Computed values

r2SCAN run on hexagonal MgTi4C2S (space group P63/mmc, no. 194) finished: density = 4.04 g/cm³, energy above competing phases = 20 meV/atom, cohesive energy = 5.81 eV/atom, states at Fermi level = 0.46 per eV per atom
r2SCAN run on monoclinic cesium lithium thallium fluoride (Cs2LiTlF6) (space group C2/m, no. 12) finished: density = 5.46 g/cm³, energy above competing phases = 13 meV/atom, cohesive energy = 3.71 eV/atom
r2SCAN run on tetragonal cesium mercury chloride (Cs3HgCl5) (space group I4/mcm, no. 140) finished: density = 3.95 g/cm³, energy above competing phases = 6 meV/atom, cohesive energy = 2.81 eV/atom
r²SCAN+rVV10 run on tetragonal rubidium tin bromide (Rb2SnBr4) (space group P4/mmm, no. 123) finished: density = 3.73 g/cm³, energy above competing phases = 164 meV/atom, cohesive energy = 2.94 eV/atom
r²SCAN+rVV10 run on rhombohedral Ba4N2HCl (space group R-3m, no. 166) finished: density = 5.02 g/cm³, energy above competing phases = 11 meV/atom, cohesive energy = 3.96 eV/atom
r2SCAN run on tetragonal Sr-Rh-Tl compound Sr2RhTl7 (space group P4mm, no. 99) finished: density = 9.48 g/cm³, cohesive energy = 2.57 eV/atom, states at Fermi level = 0.455 per eV per atom
r²SCAN+rVV10 run on Gd2SnS2I4 (space group P-3m1) finished: density = 5.30 g/cm³, energy above competing phases = 1 meV/atom, cohesive energy = 4.20 eV/atom
r2SCAN run on tetragonal niobium nitride (Nb4N5) (space group I4/m, no. 87) finished: density = 7.24 g/cm³, energy above competing phases = 26 meV/atom, cohesive energy = 6.75 eV/atom, states at Fermi level = 0.20 per eV per atom
r2SCAN run on hexagonal strontium gold antimonide (SrAuSb) (space group P63/mmc, no. 194) finished: density = 7.96 g/cm³, energy above competing phases = -132 meV/atom, cohesive energy = 3.61 eV/atom, states at Fermi level = 0.03 per eV per atom
r2SCAN run on tetragonal lithium cobalt nitride (Li3CoN2) (space group P-4m2, no. 115) finished: density = 3.39 g/cm³, energy above competing phases = 45 meV/atom, cohesive energy = 3.53 eV/atom, states at Fermi level = 0.33 per eV per atom
r2SCAN run on trigonal W-Re-Fe compound WReFe (space group P3m1, no. 156) finished: density = 16.40 g/cm³, energy above competing phases = 46 meV/atom, cohesive energy = 6.69 eV/atom, states at Fermi level = 0.39 per eV per atom
r2SCAN run on orthorhombic Al4CO3S (space group Cmc21, no. 36) finished: density = 2.70 g/cm³, energy above competing phases = 208 meV/atom, cohesive energy = 5.67 eV/atom
r²SCAN+rVV10 run on tetragonal strontium mercury chloride (SrHgCl4) (space group I-42m, no. 121) finished: density = 4.28 g/cm³, energy above competing phases = 91 meV/atom, cohesive energy = 3.12 eV/atom
r2SCAN run on tetragonal lithium aluminum sulfate (space group P-4, no. 81) finished: density = 2.14 g/cm³, cohesive energy = 4.78 eV/atom
r²SCAN+rVV10 run on LiSrN (space group R3m) finished: density = 3.62 g/cm³, energy above competing phases = 100 meV/atom, cohesive energy = 3.33 eV/atom
r²SCAN+rVV10 run on cubic Cs2SiCl6 (space group Fm-3m, no. 225) finished: density = 3.28 g/cm³, energy above competing phases = -15 meV/atom, cohesive energy = 3.47 eV/atom
r2SCAN run on orthorhombic Ga3Si5P2 (space group Pmma, no. 51), treated as non-magnetic finished: density = 3.33 g/cm³, cohesive energy = 4.04 eV/atom, states at Fermi level = 0.078 per eV per atom
r2SCAN run on cubic gold(I) sulfide (space group Pn-3m, no. 224) finished: density = 9.62 g/cm³, energy above competing phases = -37 meV/atom, cohesive energy = 3.38 eV/atom [measured: density 11 g/cm³ (cubic, 298 K)]
r²SCAN+rVV10 run on LiCuNb2O6 (space group R3) finished: density = 5.45 g/cm³, energy above competing phases = 49 meV/atom, cohesive energy = 6.12 eV/atom
r²SCAN+rVV10 run on cubic PdSi3P4 (space group P-43m, no. 215) finished: density = 3.59 g/cm³, cohesive energy = 4.33 eV/atom
r2SCAN run on hexagonal copper(II) sulfide (space group P-6m2, no. 187) finished: density = 4.73 g/cm³, energy above competing phases = 11 meV/atom, cohesive energy = 3.71 eV/atom, states at Fermi level = 0.28 per eV per atom [measured: CuS (P63/mmc): density 4.68 g/cm³, cohesive energy 668 kJ/mol (heats of formation)]
r2SCAN run on monoclinic cesium zinc antimonide (CsZnSb2) (space group P21/c, no. 14) finished: density = 4.71 g/cm³, energy above competing phases = 51 meV/atom, cohesive energy = 2.16 eV/atom
r2SCAN run on Na2Au3Si (space group R-3m) finished: density = 9.79 g/cm³, energy above competing phases = 20 meV/atom, cohesive energy = 3.17 eV/atom, states at Fermi level = 0.29 per eV per atom
r2SCAN run on LiYSe2 (space group Cm) finished: density = 4.48 g/cm³, energy above competing phases = 30 meV/atom, cohesive energy = 4.62 eV/atom
r2SCAN run on tetragonal potassium copper hydride (KCuH2) (space group I4/mcm, no. 140) finished: density = 2.78 g/cm³, energy above competing phases = 130 meV/atom, cohesive energy = 2.42 eV/atom
r2SCAN run on orthorhombic palladium arsenide (Pd2As) (space group Cmc21, no. 36) finished: density = 10.18 g/cm³, energy above competing phases = 1 meV/atom, cohesive energy = 4.06 eV/atom, states at Fermi level = 0.28 per eV per atom [measured: Pd2As (palladoarsenide, monoclinic, P2/m): density 10.13 g/cm³]
r²SCAN+rVV10 run on tetragonal CuZnAsSe4 (space group I-4, no. 82) finished: density = 5.45 g/cm³, energy above competing phases = 52 meV/atom, cohesive energy = 3.10 eV/atom
r2SCAN run on TcAlGe (space group C2/m) finished: density = 7.69 g/cm³, energy above competing phases = 37 meV/atom, cohesive energy = 5.00 eV/atom
r2SCAN run on hexagonal Zr-Al-Pb compound Zr5AlPb3 (space group P63/mcm, no. 193) finished: density = 9.15 g/cm³, energy above competing phases = -35 meV/atom, cohesive energy = 4.95 eV/atom, states at Fermi level = 0.63 per eV per atom
r²SCAN+rVV10 run on rhombohedral Ca2ThAs2Br2 (space group R-3m, no. 166) finished: density = 5.02 g/cm³, energy above competing phases = 6 meV/atom, cohesive energy = 4.73 eV/atom
r2SCAN run on K2PtH6 (space group Fm-3m) finished: density = 3.47 g/cm³, energy above competing phases = -102 meV/atom, cohesive energy = 2.86 eV/atom
optB86b-vdW run on monoclinic TlGeIBr2 (space group Cm, no. 8) finished: density = 5.21 g/cm³, energy above competing phases = 57 meV/atom